Calculated properties

Formula & Space group & System & Functional & Work function φ [eV] \\
\hline
Ir$_{2}$PdGa$_{3}$ & P4/mmm, #123 & (101) surface, 14.0 Å film & hybrid DFT (HSE06) & 4.11 \\